Computed values

We ran r2SCAN+rVV10 on FeTa₂S₆ [Cm] and found that its shortest Fe–S bond length is 2.32 Å and its shortest Ta–S bond length is 2.43 Å.
When KAgZrF₆ [P312] is calculated with r2SCAN meta-GGA, the shortest Zr–F bond length is 2.02 Å, the shortest Ag–F bond length is 2.47 Å and the shortest K–F bond length is 2.68 Å.
When Mn₆C₂N [P-31m] is calculated with r2SCAN meta-GGA, the shortest Mn–C bond length is 1.97 Å and the shortest Mn–N bond length is 1.98 Å.
When TaNi14In [P4/mmm] is calculated with r2SCAN meta-GGA, the closest Ni–Ni contact distance is 2.44 Å, the shortest Ni–In bond length is 2.54 Å and the shortest Ta–Ni bond length is 2.54 Å.
We ran r2SCAN meta-GGA on Ti2NbMo [Cmcm] and found that its shortest Ti–Mo bond length is 2.63 Å and its shortest Nb–Mo bond length is 2.84 Å.
We ran r2SCAN meta-GGA on Co6Ni8Pt [R-3] and found that its shortest Co–Ni bond length is 2.45 Å and its shortest Ni–Pt bond length is 2.49 Å.
When TaNb₃Ga₂C₂ [P3m1] is calculated with r2SCAN meta-GGA, the shortest Ta–C bond length is 2.17 Å, the shortest Nb–C bond length is 2.18 Å, the shortest Nb–Ga bond length is 2.82 Å and the shortest Ta–Ga bond length is 2.82 Å.
When K2Y2TeS6 [C2/m] is calculated with r2SCAN+rVV10, the shortest Te–S bond length is 2.67 Å, the shortest Y–S bond length is 2.74 Å and the shortest K–S bond length is 3.17 Å.
When YCu₆Ga₆ [Immm] is calculated with r2SCAN meta-GGA, the closest Cu–Cu contact distance is 2.51 Å, the shortest Cu–Ga bond length is 2.51 Å, the closest Ga–Ga contact distance is 2.57 Å and the shortest Y–Ga bond length is 2.93 Å.
When C8H10CuN8O6 [P-1] is calculated with r2SCAN+rVV10, the shortest N–H bond length is 1.01 Å, the shortest C–H bond length is 1.08 Å, the shortest O–N bond length is 1.22 Å, the shortest C–N bond length is 1.32 Å and the shortest Cu–N bond length is 1.97 Å.
We ran r2SCAN+rVV10 on TiV₂Se₄S₂ [P3m1] and found that its shortest Ti–S bond length is 2.44 Å and its shortest V–Se bond length is 2.49 Å.
We ran r2SCAN meta-GGA on Ba₂ZnS₂F₂ [P-4m2] and found that its shortest Zn–S bond length is 2.43 Å and its shortest Ba–F bond length is 2.61 Å.
We ran r2SCAN meta-GGA on Ag₄Au₃In₂ [P-1] and found that its shortest Au–In bond length is 2.88 Å, its closest Ag–Ag contact distance is 2.90 Å and its shortest Ag–Au bond length is 2.91 Å.
When Mg₁₄HfAl [Amm2] is calculated with r2SCAN meta-GGA, the shortest Mg–Al bond length is 3.05 Å, the closest Mg–Mg contact distance is 3.05 Å and the shortest Mg–Hf bond length is 3.08 Å.
We ran r2SCAN+U on MnSnF4 [I41md] and found that its shortest Mn–F bond length is 2.11 Å and its shortest Sn–F bond length is 2.27 Å.
When Ta₅Nb₆Au [Immm] is calculated with r2SCAN meta-GGA, the shortest Ta–Nb bond length is 2.78 Å and the shortest Nb–Au bond length is 2.87 Å.
When Sr3PtZn2 [Pnma] is calculated with r2SCAN meta-GGA, the shortest Pt–Zn bond length is 2.60 Å and the shortest Sr–Pt bond length is 3.15 Å.
We ran r2SCAN meta-GGA on Ta₃Nb₄Mn [P4/mmm] and found that its shortest Nb–Mn bond length is 2.77 Å and its shortest Ta–Nb bond length is 2.84 Å.
We ran r2SCAN meta-GGA on Zr3Pt2AuAl3 [P-62m] and found that its shortest Pt–Al bond length is 2.60 Å, its shortest Au–Al bond length is 2.65 Å and its shortest Zr–Pt bond length is 2.87 Å.
When Sc2Pd4Zn3 [C2/m] is calculated with r2SCAN meta-GGA, the closest Zn–Zn contact distance is 2.52 Å, the shortest Pd–Zn bond length is 2.68 Å and the shortest Sc–Pd bond length is 2.72 Å.
When LaMgFe₂Al₇ [Pbam] is calculated with r2SCAN meta-GGA, the shortest Fe–Al bond length is 2.31 Å, the shortest Mg–Fe bond length is 2.61 Å and the shortest La–Al bond length is 3.20 Å.
When In₂NpO₆ [P4₂/mnm] is calculated with r2SCAN meta-GGA, the shortest Np–O bond length is 2.07 Å and the shortest In–O bond length is 2.14 Å.
We ran r2SCAN meta-GGA on NiPdSi2 [Pmc21] and found that its shortest Ni–Si bond length is 2.30 Å and its shortest Pd–Si bond length is 2.40 Å.
We ran r2SCAN+rVV10 on Ba₄Se₂BrCl [P2/m] and found that its shortest Ba–Se bond length is 3.19 Å, its shortest Ba–Cl bond length is 3.28 Å and its shortest Ba–Br bond length is 3.31 Å.